First-principles data

| Compound | Symmetry | Theory | Mean imaginary part of the interband dielectric function from 800 to 2500 nm |
|---|---|---|---|
| CeFeNSi | P4/nmm | r2SCAN | 17 |
| CrTiW6 | P4/mmm | r2SCAN | 40 |
| TiCu5Au6 | Immm | r2SCAN | 50 |
| Ba2GaIr2 | C2/c | r2SCAN | 19 |
| NiP2Sc6 | P-62m | r2SCAN | 26 |
| CuLaRh | P-6m2 | r2SCAN | 24 |
| Nb5Te4 | I4/m | r2SCAN | 36 |
| Pd7CuSb2 | I4/mmm | r2SCAN | 32 |
| ordered Hf0.8Ti0.2Ru | P4/mmm | r2SCAN | 24 |
| La2Pd3InSn4 | P-4m2 | r2SCAN | 23 |
| C3Mo2Sm2 | C2/m | r2SCAN | 26 |
| ordered Ta0.5Nb0.5GeAs | P4mm | r2SCAN | 14 |
| CoMoNb2 | P4/mmm | r2SCAN | 37 |
| Zr3IrZn2 | P-3m1 | r2SCAN | 42 |
| CuIr2Sc4Zn | R-3m | r2SCAN | 29 |
| Nb3PSe3 | P63/m | r2SCAN | 21 |
| Mg2Pd3Au4 | C2/m | r2SCAN | 28 |
| C7Nb10 | C2/m | r2SCAN | 46 |
| BiInY2 | Cmcm | r2SCAN+rVV10 | 15 |
| Cu6Sb5Sr2 | I4/mmm | r2SCAN | 15 |
| La3Pd2PtSn3 | P-62m | r2SCAN | 23 |
| Al6AuBa | P4/mmm | r2SCAN | 31 |
| AlCa2P3Pt7 | I-4m2 | r2SCAN | 32 |
| AgRh2Zr | P4/mmm | r2SCAN | 21 |